{"compound": "C6H8B2Te4", "space_group": "P-1", "system": "at 0.5 GPa", "method": "rVV10", "mean electron mass [electron masses]": 1.01}
{"compound": "Ag3GeS4", "space_group": "Pmn21", "system": "uniaxial [001] strain of +2%, laterally clamped", "method": "r2SCAN", "density of states within about 0.4 eV of the Fermi level [states/eV per atom]": 0.601, "energy relative to the unstrained cell [meV/atom]": 2.677, "uniaxial stress, positive in tension [GPa]": 1.982}
{"compound": "Ca4MgCdP2As2", "space_group": "Cm", "system": "(001) biaxial strain, ε = -0.5%", "method": "HSE06", "computed band gap [eV]": 2.03}
{"compound": "Ga4Al3NAs6", "space_group": "R3m", "method": "r2SCAN", "volume [Å³ per atom]": 21.2}
{"compound": "NaTaO3", "space_group": "Cmcm", "method": "PBEsol", "lowest optical phonon at the zone centre (negative if imaginary) [cm⁻¹]": -56.45, "mean electronic relative permittivity": 5.339, "long-wavelength refractive index (mean over directions)": 2.311}
{"compound": "Ir8Ni", "space_group": "I4/mmm", "system": "(110) biaxial strain, ε = +1%", "method": "SevenNet-l3i5 (machine-learned potential)", "volume [Å³ per atom]": 14.3}
{"compound": "Ti2Co8Zn3InGa2", "space_group": "I4/mmm", "method": "LDA", "remark": "doubtful: it includes the strain energy of another functional's geometry", "energy of formation [eV per atom]": -0.30}
{"compound": "Lu3SnC", "space_group": "Pm-3m", "method": "HSE06", "computed band gap [eV]": 0.00}
{"compound": "Zr3TiSe", "space_group": "Pm-3m", "method": "HSE06", "computed band gap [eV]": 0.00}
{"compound": "SrNb2Se6", "space_group": "P-31m", "method": "PBEsol", "remark": "without LO-TO splitting", "top optical phonon [cm⁻¹]": 244}
{"compound": "AgGeSeF", "space_group": "P4/nmm", "method": "optB88-vdW", "mean electron mass [electron masses]": 0.64}
{"compound": "Hf2Ni4ZnGa", "space_group": "P-3m1", "system": "+1.6% [1-100] uniaxial strain", "method": "PBEsol", "computed band gap [eV]": 0.00}